First-principles data

P₄Sn₃ (No. 176) was studied in DFT-LDA, where its elastic constant C44 equals 14.42 GPa, its Poisson's ratio (Hill average) equals 0.351, its longitudinal speed of sound in a polycrystal equals 3.961 km/s, its transverse speed of sound in a polycrystal equals 1.896 km/s and its elastic Debye temperature equals 209.4 K.